At the PBEsol on HSE06 geometries level, Mg on Si's site next to N on O's site in α-quartz SiO2 in P3221 (charge -1, spin 1, about C1 symmetry, nucleus: O with 2 Si at 1.60 to 1.62 Å, 2.69 Å from the atom with the most spin) shows an isotropic ¹⁷O hyperfine coupling a of -0.15 MHz, an axial ¹⁷O hyperfine coupling b (A∥ = a + 2b) of -3.35 MHz, a quadrupole coupling eQVzz/h of ¹⁷O of -4.85 MHz and a net spin on the atom (in its Voronoi cell) of 0.044 electrons.
According to r2SCAN on HSE06 geometries, C on O's site in alpha-Al2O3 in R-3c (charge +1, spin 1/2, about C1 symmetry, nucleus: O with 1 C at 1.56 Å and 3 Al at 1.86 to 2.06 Å, 1.56 Å from the atom with the most spin) (remark: this charge is never the stable one; in a test radical the isotropic part was over 25% off the all-electron value) has an isotropic ¹⁷O hyperfine coupling a of -10.9 MHz and an axial ¹⁷O hyperfine coupling b (A∥ = a + 2b) of -5.85 MHz.
According to DD-PBE0 on HSE06 geometries, a Si substitutional on Hf in monoclinic hafnium oxide (charge -1, spin 1/2, about C1 symmetry, nucleus: O with 1 Si at 1.70 Å and 2 Hf at 2.13 Å, 1.7 Å from the atom with the most spin) has an isotropic ¹⁷O hyperfine coupling a of -31.0 MHz, an axial ¹⁷O hyperfine coupling b (A∥ = a + 2b) of -7.85 MHz, a quadrupole coupling eQVzz/h of ¹⁷O of 2.59 MHz and a net spin on the atom (in its Voronoi cell) of 0.046 electrons.
According to DD-PBE0 on HSE06 geometries, Ge on Zr's site in monoclinic ZrO2 in P21/c (charge -1, spin 1/2, about C1 symmetry, nucleus: O with 1 Ge at 1.84 Å and 2 Zr at 2.07 to 2.17 Å, 1.84 Å from the atom with the most spin) (remark: this charge is never the stable one) has an isotropic ¹⁷O hyperfine coupling a of -47.6 MHz, an axial ¹⁷O hyperfine coupling b (A∥ = a + 2b) of -13.3 MHz, a quadrupole coupling eQVzz/h of ¹⁷O of -3.84 MHz and a net spin on the atom (in its Voronoi cell) of 0.077 electrons.